C$_{9}$H$_{10}$CoO$_{9}$ in P$\bar{1}$ by r2SCAN+U+rVV10 => formation energy -0.78 eV/atom
Cs3K2OsO6 in C2/m by DFT-r2SCAN => formation energy -1.49 eV/atom
YNi$_{4}$Ga$_{8}$ in I4/mmm by DFT-r2SCAN => formation energy -0.44 eV/atom
MnRu$_{5}$Ir$_{6}$ in Cmmm by DFT-r2SCAN => formation energy -0.08 eV/atom
BaMgRu2O8 in P-3 by DFT-r2SCAN => formation energy -1.65 eV/atom
CrSO$_{4}$·3H$_{2}$O in Cc by r2SCAN+U => formation energy -1.36 eV/atom
BaCu2Si2 in Cmcm by DFT-r2SCAN => formation energy -0.29 eV/atom
Li$_{4}$PoO$_{5}$ in P$\bar{1}$ by DFT-r2SCAN => formation energy -1.67 eV/atom